DFT results

Within DFT (r2SCAN), a Ga atom (neighbours O at 1.90, 1.95, 1.98 and 2.03 Å; H at 1.69 Å; nearest metal Zn at 2.82 Å; 1.69 Å from the defect) at an O vacancy holding one H (charge -1; as H on metal; the missing O was bonded to 1 Ga and 3 Zn; nearest metals Ga at 1.6 Å, Zn at 1.6 Å, Ga at 2.0 Å, Ga at 3.2 Å and Ga at 3.3 Å) in amorphous indium gallium zinc oxide with an atomic ratio of In:Ga:Zn = 1:3:2 (remark: such values missed their lab check; a learned potential made the glass; it may ionize in a larger cell; metals trap two of the electrons, and in HSE06 such forms are almost never as stable as charge +1) is found to have a quadrupole coupling C_Q of ⁷¹Ga of -20.0 MHz and a field-gradient asymmetry η of 0.78.

Vacancy-mediated migration of Sn in tungsten silicide (space group I4/mmm) (Si-site substitutional–vacancy pair, vacancy also on the Si site) was studied in optB86b-vdW on r²SCAN geometries (remark: the same calculation in r2SCAN missed its lab check; may not be converged with the cell's size), where its activation energy of diffusion at a fixed vacancy concentration equals 0.33 eV.

Within r²SCAN+rVV10, a free-standing (111) slab of polar orthorhombic (Pca21) Hf$_{0.5}$Zr$_{0.5}$O$_2$ with 4 cation layers (polarization along the c axis, alternating Hf/Zr layers, per 45 Å² surface cell: 4 adsorbed H$_2$O per side, 1 H⁺ moved from the positive to the negative side) (remark: not checked against measurements; some molecules are loosely bound and turn easily; sensitive to the arrangement of H; the k-mesh can miss a band edge) is found to have an ionisation energy (polarization's positive face) of 6.01 eV, an ionisation energy (polarization's negative face) of 5.39 eV, an electron affinity (polarization's positive face) of 1.34 eV, an electron affinity (polarization's negative face) of 0.73 eV and a computed band gap (counting any surface states) of 4.67 eV.

m-HfO$_2$ (P21/c) (lattice-matched to the polar phase's (001) plane under 0% biaxial strain, in its own preferred orientation by energy) was studied in r²SCAN+rVV10 (remark: not checked against measurements), where its shortest edge of the pseudocubic cell equals 5.019 Å, its middle edge of the pseudocubic cell equals 5.231 Å and its longest edge of the pseudocubic cell equals 5.243 Å.

cyclopentadienyl formation on Ru(0001) via cyclo[CH(O)CHCHCHCH]* → C5H5* + O* was studied in harmonic transition-state theory on rev-vdW-DF2 (remark: this method missed its lab check on barriers), where its log10 of the forward rate constant in s⁻¹ (200 °C) equals 10.7, its log10 of the forward rate constant in s⁻¹ (300 °C) equals 11.1, its log10 of the forward rate constant in s⁻¹ (400 °C) equals 11.4 and its log10 of the backward rate constant in s⁻¹ (300 °C, per site at unit coverages) equals -2.9.

the gas-phase reaction Zn(vinyl)2 → ZnH(vinyl) + C2H2 was studied in ωB97M(2)//PBE0-D3(BJ) (remark: not checked against measurements), where its reaction enthalpy at 298 K equals 159.5 kJ/mol.

Within B2GP-PLYP-D3(BJ)//ωB97X-D3(BJ), dissociative electron capture by gaseous CF$_3$CO to form the CF$_3$⁻ anion and neutral CO (parent molecule: trifluoroacetyl radical) (remark: not checked against measurements) is found to have a thermochemical threshold energy at 0 K of -1.42 eV.

An ordered monolayer of the alkyne C14H26 (R-C≡CH → RCC* + ½ H2, R = dodecyl) on clean copper (100) surface (coverage 3.94 molecules nm⁻², 1 per surface cell) was studied in rev-vdW-DF2 (remark: not checked against measurements), where its reaction energy per molecule (from the uncoated surface and the gas, negative if favourable) equals -2.03 eV, its reaction energy per area (from the uncoated surface and the gas, negative if favourable) equals -8.0 eV/nm² and its work function of the uncoated surface equals 4.84 eV.

a parallel H-MoTe$_2$ homobilayer along the lateral displacement pathway from AbA BcB to AbA CaC (compressed along the stacking direction at 0.5 GPa, stacking written bottom first, anions in caps) was studied in r²SCAN+rVV10 (remark: not checked against measurements), where its lattice constant (fixed at the lone layer's) equals 3.536 Å, its change in the electrostatic potential step (vacuum above minus below) equals 120.5 mV, its switchable 2D polarization (half the magnitude of the change in the vertical dipole per area) equals 0.534 pC/m, its sliding barrier equals 22.86 meV per unit cell, its sliding barrier per area equals 2.110 meV/Å² and its peak interlayer shear stress equals 522 MPa.

A Ti atom (in Cl3H2HfO3Ti; bonded to 2 O and 3 Cl) of the adsorbed product of the step Hf-O-H* + TiCl4 → Hf-O-TiCl3* + HCl (earlier: HfCl4 binds at O-H and loses Cl as HCl, then H2O replaces the grafted group's Cl with OH, releasing HCl (three times)) on (101) face of alpha-cristobalite SiO$_2$ carrying 4.9 hydroxyls per square nanometre as single silanols (adsorption density 0.61 nm⁻²) was studied in r²SCAN on r²SCAN+rVV10 geometries (remark: the product may have lower forms), where its Bader charge of Ti (ground state) equals 2.11 e, its Bader charge of Ti (with the core hole, counting its charge) equals 1.87 e and its adsorbate's gain of Bader electrons with the core hole (which overstates the charge transfer) equals 0.12.

Within DFT (r2SCAN), an O atom (bonded to 2 Ga and 1 Zn; 3.96 Å from the defect) at interstitial H (charge +1; as a hydroxyl; nearest metals Ga at 2.2 Å, Ga at 2.3 Å, Ga at 2.6 Å, Ga at 2.8 Å and Ga at 3.4 Å) in amorphous Ga-Zn oxide (Ga:Zn = 2:1) (remark: such values missed their lab check; a learned potential made the glass; the sign means little, as η is near 1) is found to have a quadrupole coupling C_Q of ¹⁷O of -5.24 MHz and a field-gradient asymmetry η of 0.96.

An In atom (bonded to 5 O; to 6 O without the defect; 3.84 Å from the defect) at an O vacancy holding one H (charge +1; as H on metal; the missing O was bonded to 3 In and 1 Zn; nearest metals In at 1.9 Å, In at 2.5 Å, In at 2.5 Å, Zn at 2.6 Å and In at 3.3 Å) in amorphous indium gallium zinc oxide with an atomic ratio of In:Ga:Zn = 5:1:3 was studied in HSE06 on r²SCAN geometries (remark: such values missed their lab check, which had only other elements; a learned potential made the glass; includes a lasting rearrangement of the glass), where its quadrupole coupling C_Q of ¹¹⁵In equals -220 MHz.

Within PBE0-D3(BJ)//ωB97X-D3(BJ), the gas-phase dissociative ionization e⁻ + InMe(SiH3) → InMe⁺ + SiH3 + 2 e⁻ (remark: not checked against measurements) is found to have a thermochemical threshold energy at 0 K of 8.44 eV.

the production of SiH$_3$⁻ plus SiF by dissociative attachment of a free electron to vapor-phase Si(SiH$_3$)F was studied in PBE0-D3(BJ)//ωB97X-D3(BJ) (remark: not checked against measurements), where its thermochemical threshold energy at 0 K equals 1.03 eV.

the gas-phase reaction In(CF3)3 → In(CF3)2 + CF3 was studied in PBE0-D3(BJ), where its In-C distance to the leaving ligand in the reactant equals 2.219 Å, its total Wiberg-Mayer bond order to the leaving ligand equals 0.76, its relaxed force constant of the bond that breaks equals 168 N/m, its Bader charge on the leaving ligand in the reactant equals -0.44 e and its electronic dissociation energy to unrelaxed fragments equals 249 kJ/mol.

V_O near the interface of an amorphous Al$_2$O$_3$ layer on bixbyite In$_2$O$_3$(001) (0.0 Å into the bixbyite In2O3 from interface 1, total charge 0, reaction: the O vacancy + H2 → 2 H on its cations) was studied in RPBE (remark: one path at one site in one model; not checked against measurements), where its energy of the initial state relative to the neutral site alone and H2 in the gas equals 0.65 eV, its energy of the transition state relative to the neutral site alone and H2 in the gas equals 1.56 eV and its energy of the final state relative to the neutral site alone and H2 in the gas equals 0.79 eV.